gaseous FeF2⁺, sextet, cation of: iron difluoride; ωB97X-D3(BJ); Hirshfeld charge of the iron atom 1.25 e; Hirshfeld charge on each F atom -0.12 e; Hirshfeld spin on Fe 4.30; Hirshfeld spin population on each F atom 0.35
gaseous FeBr2(CO)4⁻, doublet, anion of: dibromotetracarbonyliron; ωB97X-D3(BJ); Hirshfeld charge of the iron atom -0.08 e; Hirshfeld charge on each Br atom -0.51 e; Hirshfeld fragment charge of each CO ligand 0.02 e; Hirshfeld spin on Fe 0.98; Hirshfeld spin population on each Br atom 0.08; Hirshfeld spin per CO -0.04
gaseous Fe(CO)2, name: dicarbonyliron; ωB97X-D3(BJ); Hirshfeld charge of the iron atom 0.05 e; Hirshfeld fragment charge of each CO ligand -0.02 e; Hirshfeld spin on Fe 2.21; Hirshfeld spin per CO -0.11
gaseous FeCp(SiH3)(CO), name: carbonyl(cyclopentadienyl)(silyl)iron; ωB97X-D3(BJ); Hirshfeld charge of the iron atom 0.10 e; Cp ligand charge (Hirshfeld) 0.04 e; Hirshfeld partial charge on the silyl ligand -0.11 e; net Hirshfeld charge on coordinated CO -0.02 e; Hirshfeld spin on Fe 2.03; total Hirshfeld spin population of the C5H5 fragment 0.06
gaseous Fe(CO)3(NMe3)⁻, doublet, anion of: tricarbonyl(trimethylamine)iron; ωB97X-D3(BJ); Hirshfeld charge of the iron atom -0.14 e; least positive Hirshfeld partial charge among the CO ligands -0.35 e; most positive Hirshfeld charge on a single CO ligand -0.29 e; Hirshfeld charge on the trimethylamine ligand 0.11 e; Hirshfeld spin on Fe 1.22; lowest Hirshfeld spin population among the carbonyl ligands -0.09
gaseous Fe(CO)4, name: tetracarbonyliron; ωB97X-D3(BJ) (remark: a ground state's spin is unsure); Hirshfeld charge of the iron atom 0.01 e; least positive Hirshfeld partial charge among the CO ligands -0.02 e; most positive Hirshfeld charge on a single CO ligand 0.02 e; Hirshfeld spin on Fe 1.68; lowest Hirshfeld spin population among the carbonyl ligands 0.01; highest spin population of a single coordinated CO from Hirshfeld analysis 0.14
gaseous FeCp(CO)⁻, triplet, anion of: carbonyl(cyclopentadienyl)iron; ωB97X-D3(BJ); Hirshfeld charge of the iron atom -0.05 e; Cp ligand charge (Hirshfeld) -0.49 e; net Hirshfeld charge on coordinated CO -0.46 e; Hirshfeld spin on Fe 2.37; total Hirshfeld spin population of the C5H5 fragment 0.07; Hirshfeld ρ_s(CO ligand) -0.44
gaseous FeCp2⁻, quartet, anion of: bis(cyclopentadienyl)iron; ωB97X-D3(BJ) (remark: the ion is at best metastable); Hirshfeld charge of the iron atom 0.11 e; partial charge per Cp ligand (Hirshfeld) -0.56 e; Hirshfeld spin on Fe 2.77; Hirshfeld spin population on each cyclopentadienyl ligand 0.11
gaseous Fe(dmbd)(CO)2⁺, doublet, cation of: dicarbonyl(2,3-dimethylbutadiene)iron; ωB97X-D3(BJ) (remark: a ground state's spin is unsure); Hirshfeld charge of the iron atom 0.16 e; Hirshfeld charge on the 2,3-dimethylbutadiene ligand 0.57 e; Hirshfeld fragment charge of each CO ligand 0.13 e; Hirshfeld spin on Fe 1.10; Hirshfeld spin population on the 2,3-dimethylbutadiene ligand -0.04; Hirshfeld spin per CO -0.03
gaseous Fe(CO)3(CNMe)⁻, doublet, anion of: tricarbonyl(methyl isocyanide)iron; ωB97X-D3(BJ); Hirshfeld charge of the iron atom -0.14 e; least positive Hirshfeld partial charge among the CO ligands -0.22 e; most positive Hirshfeld charge on a single CO ligand -0.19 e; Hirshfeld charge on the methyl isocyanide ligand -0.23 e; Hirshfeld spin on Fe 0.93; lowest Hirshfeld spin population among the carbonyl ligands -0.01
gaseous FeMe2⁻, quartet, anion of: dimethyliron; ωB97X-D3(BJ); Hirshfeld charge of the iron atom -0.10 e; charge per CH3 ligand (Hirshfeld) -0.45 e; Hirshfeld spin on Fe 3.00; Hirshfeld spin on each CH₃ ligand 0
gaseous Fe(allyl), name: (allyl)iron; ωB97X-D3(BJ) (remark: a ground state's spin is unsure); Hirshfeld charge of the iron atom 0.16 e; sum of Hirshfeld atomic charges over the allyl ligand -0.16 e; Hirshfeld spin on Fe 4.60; Hirshfeld spin population on the allyl ligand 0.40
gaseous FeI3⁻, quintet, anion of: iron triiodide; ωB97X-D3(BJ); Hirshfeld charge of the iron atom 0.14 e; Hirshfeld charge on each I atom -0.38 e; Hirshfeld spin on Fe 3.59; Hirshfeld spin population on each I atom 0.14
gaseous Fe(OH)(Me-amd)⁺, sextet, cation of: (N,N'-dimethylacetamidinato)(hydroxo)iron; ωB97X-D3(BJ); Hirshfeld charge of the iron atom 0.67 e; charge on the hydroxy group from Hirshfeld population analysis -0.16 e; Hirshfeld charge on the N,N'-dimethylacetamidinato ligand 0.49 e; Hirshfeld spin on Fe 3.89; Hirshfeld spin population on the hydroxo ligand 0.29; Hirshfeld spin population on the N,N'-dimethylacetamidinato ligand 0.82
gaseous FeI2(CO)3⁺, doublet, rearranged, cation of: tricarbonyldiiodoiron; ωB97X-D3(BJ) (remark: a ground state's spin is unsure; lacks the spin-orbit correction); Hirshfeld charge of the iron atom 0.10 e; minimum Hirshfeld atomic charge q(I) 0.15 e; most positive stockholder (Hirshfeld) charge of any I atom 0.16 e; Hirshfeld spin on Fe 1.87; lowest Hirshfeld spin population among the iodine atoms -0.49; max. Hirshfeld spin on any one I atom -0.43
gaseous Fe(dmbd)(CO)2, name: dicarbonyl(2,3-dimethylbutadiene)iron; ωB97X-D3(BJ) (remark: a ground state's spin is unsure); Hirshfeld charge of the iron atom 0.07 e; Hirshfeld charge on the 2,3-dimethylbutadiene ligand -0.07 e; Hirshfeld fragment charge of each CO ligand 0.00 e; Hirshfeld spin on Fe 2.00; Hirshfeld spin population on the 2,3-dimethylbutadiene ligand -0.10; lowest Hirshfeld spin population among the carbonyl ligands 0.04